Simulation summary

* Ru2RhAl3 (#164), (10-10) slab, 10.9 Å film: mBEEF DOS within ~0.2 eV of E_F 0.490 states/eV per atom